First-principles data

According to PBEsol+DMFT, VTaN in P$\bar{3}$m1 has a calculated energy band gap of 0.00 eV.
At the DD-PBE0 level, Li3AgCl4 in R3m (+2% biaxial strain in the (0001) plane, other dimensions held) shows a calculated energy band gap of 6.09 eV.
At the r2SCANh level, PdBa$_{2}$Se in R$\bar{3}$m shows a calculated energy band gap of 1.46 eV.
At the DFT (PBEsol) level, AlB$_{6}$N$_{4}$P$_{3}$ in R3m (biaxially strained by +3% in the (0001) plane) (remark: doubtful: the gap is so narrow that the bands may be crossed or inverted) shows a calculated energy band gap of 0.10 eV.